Calculated properties

r2SCAN + T-matrix and Boltzmann transport gives Pt on the C site (Pt_{C}) in 3C-silicon carbide ([defect] = 1×10²⁰ cm⁻³, q = +2, ignoring scattering from mobile carriers) (remark: this method missed its lab check on dopants that give free carriers; the defect's scattering is probably a little low) a κL (300 K, boundary MFP 20 nm) of 29.5 W/mK, a κL (300 K, boundary MFP 100 nm) of 65.0 W/mK and a κL (300 K, boundary MFP 1000 nm) of 105 W/mK.
HSE06 (partly with r2SCAN force constants) + T-matrix and Boltzmann transport gives interstitial W in diamond cubic Si (space group Fd-3m) (neutral, 1e20 defects/cm³) (remark: the same calculation in r2SCAN missed its lab check; from a small supercell, whose images affect the defect strongly) a LTC at 300 K with the defect modelled as massless and altering only the interatomic force constants of 105 W/mK.
HSE06 (partly with r2SCAN force constants) + T-matrix and Boltzmann transport predicts that As on the N site (As_{N}) in beta-silicon nitride (isotropic average, 1×10²⁰ cm⁻³ defects on 6h N sites, charge state +2, relaxed to As_i–V_N-like geometry, electron-phonon scattering excluded) (remark: the same calculation in r2SCAN missed its lab check on dopants that give free carriers; the defect's scattering is probably a little low; this method makes the pure crystal's conductivity far too high) has a κL (300 K, boundary MFP 20 nm) of 15.4 W/mK, a κL (300 K, boundary MFP 100 nm) of 25.5 W/mK and a κL (300 K, boundary MFP 1000 nm) of 37.4 W/mK.
r2SCAN + T-matrix and Boltzmann transport gives As on the In site (As_{In}) in indium gallium zinc oxide (space group R3m, no. 160) (ordered host, 1×10²⁰ defects per cm³ in charge state +2, excluding free-carrier scattering) (remark: this method missed its lab check on dopants that give free carriers; the defect's scattering is probably a little low; the real, disordered material conducts heat much less well) a lattice thermal conductivity perpendicular to the c axis at 300 K of 23.2 W/mK and a κph(300 K) along c of 17.8 W/mK.
r2SCAN + T-matrix and Boltzmann transport gives the H interstitial (H_{i}) in w-aluminum nitride (-1 charge state, 1 × 10²⁰ defects per cm³, excluding scattering by free carriers, isotropic average) (remark: this method missed its lab check on dopants that give free carriers; the defect's scattering is probably a little low) a LTC at 300 K with the defect modelled as massless and altering only the interatomic force constants of 267 W/mK.
HSE06 (partly with r2SCAN force constants) + T-matrix and Boltzmann transport predicts that N on O's site in α-Al2O3 (space group R-3c) (charge -1, no free-carrier scattering, 1e20 defects/cm³, averaged over directions) (remark: the same calculation in r2SCAN missed its lab check on dopants that give free carriers) has a lattice thermal conductivity κL at 300 K in the mass-only approximation for defect scattering of 37.3 W/mK.
HSE06 (partly with r2SCAN force constants) + T-matrix and Boltzmann transport predicts that Cl on a lattice site (Cl_{C}) in diamond (carbon) ([defect] = 1×10²⁰ cm⁻³, q = +1, ignoring scattering from mobile carriers) (remark: the same calculation in r2SCAN missed its lab check on dopants that give free carriers; from a small supercell, whose images affect the defect strongly) has a κL (300 K, boundary MFP 20 nm) of 57.5 W/mK, a κL (300 K, boundary MFP 100 nm) of 134 W/mK and a κL (300 K, boundary MFP 1000 nm) of 237 W/mK.